r2SCAN meta-GGA predicts that orthorhombic NaCa2ScO4 (Cmmm, #65) has a formation energy of -3.16 eV/atom. r²SCAN+rVV10 gives orthorhombic CsRbCdSiSe4 (Pca2_1, #29) a density of 4.46 g/cm³, an energy above competing phases of 27 meV/atom and a cohesive energy of 3.35 eV/atom. r2SCAN meta-GGA predicts that tetragonal Ca3Al2TiSn2O12 (I4_1/acd, #142) has a bulk modulus of 135 GPa. r2SCAN meta-GGA gives orthorhombic ZrSn2O6 (0 1 0) (Pbcn, #60) a surface energy of 1.51 J/m2. HSE06 hybrid DFT predicts that monoclinic NaLiBaGa2O2N2 (P2/m, #10) (temperature: 300) has a lattice thermal conductivity in its best direction at 300 K by the Boltzmann equation in HSE06 of 9.25 W/(m K), a mean lattice thermal conductivity with one isotope of each element at 300 K by the Boltzmann equation in HSE06 of 5.37 W/(m K), a share of the heat-carrying phonons' scattering that is by four-phonon collisions at 300 K by the Boltzmann equation in HSE06 of 6.0 %, a free path beyond which half of the heat is carried at 300 K by the Boltzmann equation in HSE06 of 24.7 nm, a lattice thermal conductivity along a at 300 K by the Boltzmann equation in HSE06 of 3.45 W/(m K) and a lattice thermal conductivity along b at 300 K by the Boltzmann equation in HSE06 of 9.25 W/(m K). vdW-DF3-opt2 gives monoclinic LuS2 (C2/m, #12) a net magnetic moment of 0.00 μB/atom. r2SCAN meta-GGA gives AlF3 (P4/nmm) a formation energy of -3.85 eV/atom. Measurements on AlF3 (hexagonal, R-3c) find a formation enthalpy of -1504.1 kJ/mol (298 K). r²SCAN+rVV10 gives orthorhombic CuSbTeSe (0 0 1) (Pnma, #62) a surface energy of 0.24 J/m2. r2SCAN meta-GGA gives monoclinic CuNi6O12 (C2/m, #12) a formation energy of -0.89 eV/atom. r2SCAN meta-GGA gives tetragonal Cd2InSn (P4/mmm, #123) a formation energy of 0.09 eV/atom. r2SCAN meta-GGA gives rhombohedral Zr7N6H2 (R-3m, #166) a calculated band gap of 0.00 eV. HSE06 hybrid DFT gives orthorhombic IrGeP (Pmn2_1, #31) (temperature: 300) a lattice thermal conductivity along c at 300 K by the Boltzmann equation in HSE06 of 36.57 W/(m K).